formula	space group	case	lab value	functional	remark	result
VBrCl	P3m1	-	-	LDA	not the ground state; without LO-TO splitting	highest-frequency Γ mode without LO–TO splitting 269 cm^-1
L12 MnNi$_{3}$	-	+1.6% biaxial (001) strain at constant perpendicular cell length	unstrained MnNi3 (Pm-3m): ordered moment 3.18 μB (for Mn, ordered alloy, average Mn moment)	r2SCAN	-	DOS near E$_{F}$ (about ±0.2 eV) 0.501 states/eV per atom; avg. Fermi velocity v$_{F}$ 4.607 10⁵ m/s; spin polarization around the Fermi energy -30.55 %; maximum atom-resolved spin moment 3.674 Bohr magnetons; E(ε) − E(0) 7.276 meV per atom; average in-plane normal stress (+ tensile, − compressive) 6.174 GPa
PbAgO2	P4/mmm	-	-	MACE-MPA-0 (machine-learned potential)	-	bulk modulus 78 GPa
Ba$_{2}$TaSnO$_{6}$	P4/mmm, no. 123	ε = +1.5% along [110], all other strain components zero	-	r2SCAN	-	mean nearest-neighbour (NN) spacing 2.220 Å; minimum first-shell distance around Sn 2.092 Å; maximum first-shell Sn–neighbour separation r$_{max}$ 2.256 Å
WRu2Ni	I4/mmm	-	-	SCAN	doubtful: it includes the strain energy of another functional's geometry	formation energy 0.04 eV atom⁻¹
BiSbGeO$_{5}$	Cm, no. 8	-	-	PBEsol	-	lowest optical phonon frequency at Γ (imaginary shown as negative) 47.28 cm^-1; average high-frequency dielectric constant 5.324; directionally averaged long-wavelength refractive index 2.308
AlB$_{4}$P$_{5}$	R3m, no. 160	-	-	PBEsol+D4	-	formation energy -0.30 eV atom⁻¹
MgAg$_{2}$ZrSe$_{4}$	I$\bar{4}$2m, no. 121	-	-	HSE06	-	lowest optical phonon frequency at Γ (imaginary shown as negative) 33.24 cm^-1